DFT results

WFeBi<sub>2</sub> (P-3m1) by r²SCAN+rVV10 → volume 22.5 Å^3/atom
Be<sub>3</sub>Sb<sub>2</sub>P<sub>4</sub> (P2<sub>1</sub>2<sub>1</sub>2) by r²SCAN+rVV10 → volume 19.4 Å^3/atom
Ba<sub>2</sub>SnF<sub>8</sub> (C2/m) by r2SCAN → volume 18.4 Å^3/atom
MgW3N6 (R3m) by r2SCAN → volume 9.6 Å^3/atom